Computed values

the transition state for diffusion of N into the stepped Ru(10-15) surface, 1.0 N atoms/nm², between its most stable site on the surface and that up to 2.15 Å deep | rev-vdW-DF2 | N height above the topmost atoms of the clean surface -0.58 angstrom | minimum N–Ru interatomic distance 1.81 angstrom | Bader charge on N -0.87 e
atomic N on the Al/Ir-terminated IrAl(110) surface, the most weakly bound atom of an adsorbed layer of 5.9 N atoms/nm² (3 per cell), with the others left on the surface, most stable site | rev-vdW-DF2 (remark: the layer reconstructs the surface, and other reconstructions may be lower; metastable, as a structure with two adatoms bonded lies lower) | N height above the topmost atoms of the clean surface 1.09 angstrom | minimum N–Al interatomic distance 1.94 angstrom | minimum N–Ir interatomic distance 2.16 angstrom | distance from N to its nearest N neighbor in the adlayer 3.14 angstrom | Bader charge on N -1.50 e